Calculated properties

* bixbyite Sc2O3, Sc vacancy, charge -3, on the Sc site with 6 O at 2.12 Å, atom: Sc with 6 O at 1.99 to 2.23 Å, 3.2 Å from the defect: PBEsol ΔSCF on r²SCAN geometries (remark: such values missed their lab check, which had only other elements) core-level Sc 2p binding-energy shift (relative to the same site in the perfect crystal) -0.94 eV, core-level Sc 2p binding-energy shift (relative to the mean over Sc's sites in the perfect crystal) -0.97 eV
* diamond cubic Si, Sc on a lattice site, charge +1, atom: Sc with 9 Si at 2.57 to 3.18 Å, part of the defect: PBEsol ΔSCF on r²SCAN geometries (remark: such values missed their lab check, which had only other elements; one k-point can split like atoms by about 0.3 eV; less sure, as charge may have moved towards the hole) core-level Sc 2p binding-energy shift (relative to Sc on Si's site at charge -1) 0.76 eV